Computed values

We ran r²SCAN on silver indium sulfide (AgInS2) (R-3m) and found that its mean Bader charge (Ag) is 0.36 e, its mean Bader charge (In) is 1.46 e and its mean Bader charge (S) is -0.91 e.
When Au6InGa2 (C2/c) is calculated with r²SCAN, the mean Bader charge (Au) is -0.38 e, the mean Bader charge (In) is 0.83 e and the mean Bader charge (Ga) is 0.74 e.
We ran r²SCAN on Zr6SnBi (Amm2) and found that its mean Bader charge (Zr) is 0.52 e, its mean Bader charge (Sn) is -1.61 e and its mean Bader charge (Bi) is -1.50 e.
When CaAu4Bi (F-43m) is calculated with r²SCAN, the mean Bader charge (Ca) is 1.47 e, the mean Bader charge (Au) is -0.40 e and the mean Bader charge (Bi) is 0.15 e.
When Y2MgAg (Fm-3m) is calculated with r²SCAN, the mean Bader charge (Y) is 1.34 e, the mean Bader charge (Mg) is -0.50 e and the mean Bader charge (Ag) is -2.18 e.
When NbPdCu (I4mm) is calculated with r²SCAN, the mean Bader charge (Nb) is 0.85 e, the mean Bader charge (Pd) is -0.60 e and the mean Bader charge (Cu) is -0.25 e.
We ran r²SCAN on Ni12SiSb3 (P4/mmm) and found that its mean Bader charge (Ni) is -0.12 e, its mean Bader charge (Si) is 0.40 e and its mean Bader charge (Sb) is 0.33 e.
We ran r²SCAN on YRhTeO6 (P-31c) and found that its mean Bader charge (Y) is 2.35 e, its mean Bader charge (Rh) is 1.42 e, its mean Bader charge (Te) is 3.38 e and its mean Bader charge (O) is -1.19 e.
When YICl2 (C2/m) is calculated with r²SCAN+rVV10, the mean Bader charge (Y) is 2.11 e, the mean Bader charge (I) is -0.64 e and the mean Bader charge (Cl) is -0.74 e.
When Pd6SnAs (P4/mmm) is calculated with r²SCAN, the mean Bader charge (Pd) is -0.17 e, the mean Bader charge (Sn) is 0.88 e and the mean Bader charge (As) is 0.14 e.
We ran r²SCAN on MgPt5P (P4/mmm) and found that its mean Bader charge (Mg) is 1.67 e, its mean Bader charge (Pt) is -0.40 e and its mean Bader charge (P) is 0.32 e.
We ran r²SCAN+rVV10 on La6Si2SbTe3 (C2/m) and found that its mean Bader charge (La) is 1.57 e, its mean Bader charge (Si) is -1.91 e, its mean Bader charge (Sb) is -1.63 e and its mean Bader charge (Te) is -1.32 e.
We ran r²SCAN+U on V6O7F5 (P1) and found that its mean Bader charge (V) is 2.03 e, its mean Bader charge (O) is -1.19 e and its mean Bader charge (F) is -0.78 e.
We ran r²SCAN on SrAgGaGe2 (I-4m2) and found that its mean Bader charge (Sr) is 1.41 e, its mean Bader charge (Ag) is -0.32 e, its mean Bader charge (Ga) is 0.06 e and its mean Bader charge (Ge) is -0.58 e.
When Sr2Pt2Zn3 (C2/m) is calculated with r²SCAN, the mean Bader charge (Sr) is 1.34 e, the mean Bader charge (Pt) is -1.40 e and the mean Bader charge (Zn) is 0.04 e.
We ran r²SCAN on Pd6CuSn (P4/mmm) and found that its mean Bader charge (Pd) is -0.20 e, its mean Bader charge (Cu) is 0.29 e and its mean Bader charge (Sn) is 0.91 e.
We ran r²SCAN on RuAgZn2 (P4/mmm) and found that its mean Bader charge (Ru) is -0.43 e, its mean Bader charge (Ag) is -0.22 e and its mean Bader charge (Zn) is 0.33 e.
We ran r²SCAN on Fe7Co2 (P-3m1) and found that its mean Bader charge (Fe) is 0.07 e and its mean Bader charge (Co) is -0.26 e.
We ran r²SCAN on BaZnSbF7 (P2_1/c) and found that its mean Bader charge (Ba) is 1.77 e, its mean Bader charge (Zn) is 1.50 e, its mean Bader charge (Sb) is 2.26 e and its mean Bader charge (F) is -0.79 e.
When FrAt2 (C2/m) is calculated with r²SCAN+rVV10, the mean Bader charge (Fr) is 0.81 e and the mean Bader charge (At) is -0.41 e.
When Hf2AuP (R-3m) is calculated with r²SCAN, the mean Bader charge (Hf) is 1.74 e, the mean Bader charge (Au) is -1.57 e and the mean Bader charge (P) is -1.90 e.
We ran r²SCAN+rVV10 on Cs5AsSe4Cl2 (Amm2) and found that its mean Bader charge (Cs) is 0.82 e, its mean Bader charge (As) is 0.71 e, its mean Bader charge (Se) is -0.77 e and its mean Bader charge (Cl) is -0.86 e.
We ran r²SCAN on lanthanum sulfate (La2(SO4)3) (C2/c) and found that its mean Bader charge (La) is 2.37 e, its mean Bader charge (S) is 4.11 e and its mean Bader charge (O) is -1.42 e.
When LaZnTl (P63/mmc) is calculated with r²SCAN, the mean Bader charge (La) is 1.44 e, the mean Bader charge (Zn) is -0.29 e and the mean Bader charge (Tl) is -1.15 e.